DFT results

formula & case & method & remark & harmonic vibrational wavenumber ν̃ [1/cm] \\
\hline
pristine Ge(100) in the p(2×2) asymmetric-dimer structure & band of the C-C stretch of CH3 bonded to C (mixed with the rock of CH3 bonded to N; the highest in wavenumber of 3 such; one mode per cell) at the reacting site after the step Hf(NEtMe)4 → Hf(NEtMe)3* + NEtMe*, 1.3 nm² cell & rev-vdW-DF2 & the product may have lower forms & 1076 \\